{"formula": "ZnHgMg2Se4", "sg": "I-42m", "xc": "mBEEF", "calculated minimum direct band gap [eV]": 1.777}
{"formula": "TlRuBa2O6", "sg": "Fm-3m", "xc": "HSE06", "remark": "not the ground state", "net spin moment [μ_B/atom]": 0.3}
{"formula": "PtMnH6", "sg": "R-3", "xc": "HSE06", "calculated energy band gap [eV]": 2.7}
{"formula": "AuPtIrZr", "sg": "Pmmm", "xc": "PBEsol", "remark": "without LO-TO splitting", "highest-frequency Γ mode without LO–TO splitting [cm-1]": 190}
{"formula": "La3Zn2Sn", "sg": "P4/mmm", "xc": "SG4", "mean atomic volume [A^3/atom]": 26}
{"formula": "Bi4Te4SeS", "sg": "P2/m", "case": "on the lattice of Sn4Te4SeS", "xc": "LDA", "lowest Γ-point phonon frequency excluding acoustic modes (imaginary reported as negative) [cm-1]": 48.41}
{"formula": "Si2Ge3", "sg": "R3m", "xc": "LDA", "remark": "doubtful: it includes the strain energy of another functional's geometry", "E_form [eV atom⁻¹]": 0.0}
{"formula": "LiIrNb", "sg": "P-62m", "xc": "HSE12s", "calculated energy band gap [eV]": 0.0}
{"formula": "CdBe4S2Se3", "sg": "Imm2", "case": "+1.5% uniaxial strain along [010]", "xc": "r2SCAN", "remark": "without LO-TO splitting", "highest-frequency Γ mode without LO–TO splitting [cm-1]": 592}
{"formula": "Sr4Sb2O", "sg": "I4mm", "case": "-1.2% biaxial strain in the (001) plane", "xc": "PET-OMat-S+D3(BJ) (machine-learned potential)", "ΔE vs. the undeformed cell [meV atom⁻¹]": 2.441, "half-trace of the in-plane stress tensor (compression negative) [GPa]": -1.084}
{"formula": "SnPb2CGe2", "sg": "I-4m2", "xc": "GAM", "mean atomic volume [A^3/atom]": 29}
{"formula": "PbIn2SrCl6", "sg": "R3", "xc": "r2SCAN", "static dielectric constant": 19}